Computed values

V_O + 2 F near the amorphous SiO2/amorphous InGaZnO4 interface, model 2, at a depth of 1.2 Å in amorphous InGaZnO4 from interface 1
functional: HSE06 hybrid DFT
remark: one site in one model; not checked against measurements
total energy gain from adding 2 free F atoms, charge state 0 throughout: 9.32 eV

an O vacancy with added 2 F near the interface of amorphous Al2O3 on amorphous InGaZnO4, 0.2 Å into the amorphous InGaZnO4 from interface 1
functional: HISS
remark: one site in one model; not checked against measurements
total energy gain from adding 2 free F atoms, charge state +1 throughout: 8.03 eV
total energy gain from adding 2 free F atoms, charge state 0 throughout: 9.20 eV
Eb relative to 2 free F atoms (positive if bound), EF at the CBM of a-InGaZnO4: 9.20 eV